Calculated properties

KHgPuSe3 [Cmcm] by r2SCAN+rVV10 → depth of the other spin channel's band edge below the valence band maximum 1.13 eV, energy of the other spin channel's band edge above the conduction band minimum 0.13 eV
orthorhombic CaNi2(VO)2(PO4)4 [Pmc2_1] by r2SCAN+U → heat of formation -2.4 eV per atom
Ca2Pd3ZnAl4 [P-4m2] by r2SCAN → g(E_F) 0.48 per eV per atom
orthorhombic Ti4PdCu [Cmmm] by r2SCAN → bare conduction-electron plasma energy E_p 3.61 eV, smallest principal Drude plasma energy ħω_p 3.42 eV, lowest plasmon energy ħω_pl 13.85 eV, Q_LSP (−ε′/ε″) at 633 nm 0.13, solar absorptivity of the opaque material 39 %, T_lum (film thickness 10 nm) 17 %
monoclinic Ni6Zn5Al [P2/m] by r2SCAN → plasma energy 6.10 eV, square root of the mean-square Fermi velocity 7.66 ×10⁵ m/s, ρ_0 × λ 10.7 ×10⁻¹⁶ Ω m², lowest plasma frequency ω_p 5.15 eV, ω_p,max 7.64 eV, ρλ product along the best axis 6.97 ×10⁻¹⁶ Ω m²
hexagonal Zr5FeBi3 [P-62m] by r2SCAN → volume 22 A^3/atom
Ba2NdCu3O6 [P4/mmm] by r2SCAN → K 96.3 GPa
cubic CaY3Fe [Pm-3m] by r2SCAN → net magnetic moment μ 0.0 Bohr magnetons per atom